Simulation summary

gas-phase dissociation Si(NEt2)(OMe)2⁺ → Si(OMe)2⁺ + NEt2 | ωB97M-V//ωB97X-D3(BJ) (remark: not checked against measurements) | dissociation energy at 0 K: 4.94 eV
gaseous SiF3(OtBu)⁺, doublet, cation of: (tert-butoxy)trifluorosilane | ωB97X-D3(BJ) | net spin population on the t-butoxy moiety from Hirshfeld partitioning: 0.98
splitting of Si(CH3)2(OH)–OH (a cluster mimicking low-k organosilica) at the Si–O bond by HF and H3O⁺ acting together in water, 3 further explicit waters, etchant at 1 mol/L, its parts already together, direct path with no adduct | DLPNO-CCSD(T)/CBS//B3LYP-D4 plus ωB97M-V/SMD solvation (remark: this method missed its lab check) | free energy of the pre-reaction complex with respect to the isolated reactants at 25 °C: 10.3 kJ/mol | ΔG(25 °C) for separated reactants → TS (Si–O cleavage with Si–F formation and 3 H transfers): 64.8 kJ/mol | Gibbs free energy of the product complex relative to the separated reactants at 25 °C: -18.4 kJ/mol
amorphous MoO3 with 4.1 OH per nm² (a model of molybdenum's native oxide), reaction Ru(dmbd)(CO)3 → Ru(dmbd)(CO)2* + CO (Ru(dmbd)(CO)3 = tricarbonyl(2,3-dimethylbutadiene)ruthenium), 1.46 nm² cell | optB88-vdW//r2SCAN+rVV10 (remark: r2SCAN+rVV10 missed its lab check on barriers; an approximate top, which may be no true saddle; an electron probably moves on adsorption; its electronic state is in doubt; one patch of a glass that a learned potential made) | Ea from the adsorbed state: 0.98 eV
H-covered Si(001)-2×1 with unrebonded SB steps, reaction SnCl4(g) + H* → SnCl3* + HCl(g) (exchange with a surface group; the two bonds swap partners) at a surface Si atom at a step's edge, 4.73 nm² cell | transition-state theory on r2SCAN+rVV10 (remark: not checked against measurements) | log10(k/s⁻¹) from the adsorbed state at 800 °C: 5.9 | log10(k/s⁻¹) from the adsorbed state at 1000 °C: 7.1
indium zinc oxide (amorphous, 5 In per 1 Zn), In atom (bonded to 5 O at 1.99 to 2.28 Å), defect-free, quenched sample 1 | r2SCAN (remark: such values missed their lab check, which had only other elements; a learned potential made the glass; the sign means little, as η is near 1) | ¹¹⁵In quadrupolar coupling constant C_Q: 290 MHz | electric field gradient asymmetry parameter: 0.93
hydroxylated monoclinic HfO2(-111), with 2.3 terminal OH and 2.3 bridging OH per nm², C atom (in C8H13HfO; bonded to H, 2 C and Hf; one of 4 alike) of the adsorbed product of the step O-H* + Hf(MeCp)2Me(OMe) → O-Hf(MeCp)Me(OMe)* + MeCpH, coverage 0.76 per nm² | r2SCAN on r2SCAN+rVV10 geometries (remark: the product may have lower forms) | C Bader charge (ground state): -0.18 e | QTAIM charge of C in the presence of the core hole, including the hole's charge: -1.28 e | core-hole-induced increase in the adsorbate's Bader electron count (overestimates CT): 0.18 | spread of the C 1s initial-state shifts across like atoms (highest minus lowest): 0.16 eV
the aqueous cleavage of the Si-N bond of Si(NH2)3-NHSiH3 (a cluster model of silicon nitride) by OH⁻, 3 further explicit waters, etchant at 1 mol/L, associative path | PBE0-D3(BJ)/SMD//B3LYP-D4 (remark: this method missed its lab check; in ωB97M-V/SMD it lies below a neighboring minimum, so is no barrier from that side) | ΔG(separated reactants → Si-N cleavage TS3) at 25 °C: 67.7 kJ/mol
perovskite SrTiO3 with 1 La for Sr and 1 Ga for Ti in 8 formula units, one quasi-random cell, stress-free, space group P1, pseudocubic axes a ≤ b ≤ c, single domain at 0 K and fixed strain | LDA (remark: the same calculation in r2SCAN+rVV10 missed its lab check; functionals disagree on how polar it is; the cell is polar, so this may be a frozen ferroelectric's response; omits the quantum motion that keeps real SrTiO3 non-polar) | lowest eigenvalue of ε(0): 170 | second-largest principal static dielectric constant: 187 | static dielectric constant εs (largest principal component): 276
surface reaction Rh(C2H4)2_ads → Rh(C2H4)_ads + C2H4_ads over Rh(111) | harmonic transition-state theory on RPBE//rev-vdW-DF2 | log10 k_fwd (s⁻¹) at 200 °C: 10.7 | log10 k_fwd (s⁻¹) at 300 °C: 10.9 | log10 k_fwd (s⁻¹) at 400 °C: 11.1 | lg(k_rev/s⁻¹) at 300 °C, site-normalised, unit coverages: 8.5
B1 magnesium oxide, chromium replacing magnesium (Cr_Mg) | DD-RSH-CAM (remark: less sure for a partly filled d or f shell; the host's gap may be too wide; this method missed its lab check) | trap level Et − Ev (+/2+): 1.05 eV | trap depth Ec − Et (+/2+): 7.48 eV | trap level Et − Ev (0/+): 5.56 eV | trap depth Ec − Et (0/+): 2.96 eV | trap level Et − Ev (-/0): 8.21 eV | trap depth Ec − Et (-/0): 0.32 eV
TiO2 in the rutile structure with Al on 2 of the Ti sites and 1 O site left vacant in 16 formula units, lowest arrangement found, (100) film at +1% biaxial strain, space group P1, the ideal rutile cell's axes, single domain at 0 K and fixed strain | r2SCAN+rVV10 with PBEsol's Born charges and ε∞ (remark: this method missed its lab check; the rutile cell can't hold a distortion that may lower it; the cell is polar, so this may be a frozen ferroelectric's response; undoped rutile TiO2 comes out much too soft) | ΔD/(ε0 ΔE) normal to the film between E = ±1 MV/cm: 92.3 | induced out-of-plane polarisation at a field of 1 MV/cm, in the stiffer sense: 7.79 μC cm⁻² | ESD (1 MV/cm, field normal to film, stiffer sense): 3.71 J/cm³
β-silicon nitride, oxygen interstitial defect (O_i), charge -1, spin 1/2, about Cs symmetry, nucleus: Si with 4 N at 1.74 Å, 3.06 Å from the atom with the most spin | HSE06 (remark: this charge is never the stable one) | atomic spin population (Voronoi partitioning): -0.001 electrons | site-projected net spin of p character (PAW sphere): -0.001 electrons
gas-phase reaction Ru(MeCp)(dmpd) + NH3 → Ru(dmpd)(NH2) + MeCpH, dmpd: 2,4-dimethylpentadienyl | transition-state theory on ωB97M(2)//PBE0-D3(BJ) (remark: not checked against measurements; the saddle lies below the separated products; the barrier from the reactants' complex may be much higher) | decadic logarithm of the rate per molecule (s⁻¹) at T = 200 °C with 100 Pa of the co-reactant: -20.9 | decadic logarithm of the rate per molecule (s⁻¹) at T = 300 °C with 100 Pa of the co-reactant: -17.0 | decadic logarithm of the rate per molecule (s⁻¹) at T = 400 °C with 100 Pa of the co-reactant: -14.2
amorphous-phase InGaZnO4, O atom (bonded to 2 In, 1 Ga and 1 Zn; 2.57 Å from the defect) at an O vacancy holding two H (charge +2; as one H on metal and a hydroxyl; the missing O was bonded to 3 In and 1 Zn; nearest metals Zn at 1.7 Å, In at 2.2 Å, In at 2.3 Å, In at 2.5 Å and Zn at 3.0 Å) | HSE06 on r2SCAN geometries (remark: such values missed their lab check; a learned potential made the glass) | ¹⁷O quadrupolar coupling constant C_Q: 3.98 MHz
CN on Se's site in free-standing monolayer 2H-WSe2 | HSE06 (remark: a lower bound, as the guest's own compounds aren't counted; not checked against measurements) | E_f (q = 0), W-rich, μ_C from graphite and μ_N from N2 gas: 2.62 eV | E_f (q = 0), Se-rich, μ_C from graphite and μ_N from N2 gas: 3.59 eV